Q: What does r²SCAN give for a (211)-oriented PdSiTe2 surface (space group I-42d)?
A: The surface energy is 0.10 J/m2.